According to DFT-r2SCAN, monoclinic Au₅Zr (space group #12) has a L* (CIELAB colour) of 73, an a* value of 3, a b* of -2 and a C* (CIELAB color) of 3.
At the r²SCAN+U level, Cs2RbCrO4 (space group C2) shows a nearest-neighbour bond length d(Cr–O) of 1.70 Å, a nearest-neighbour bond length d(Rb–O) of 2.64 Å and a nearest-neighbour bond length d(Cs–O) of 2.91 Å.
According to r²SCAN+U+rVV10 shifted to the HSE06 gap, monoclinic Cl₄RbTi (space group #15) has a principal refractive index at 589 nm (axis inclined 50° to c) of 1.71, a b-axis refractive index at 589 nm of 1.77 and a real part of the refractive index at 589 nm with the electric field 19° off the a axis of 1.79.
At the r²SCAN+rVV10 shifted to the HSE06 gap level, rhombohedral PaS₈Sc₃Tl₃ (space group #166) shows an ordinary refractive index at 589 nm of 2.68 and a n (E ∥ c, λ = 589 nm) of 2.74.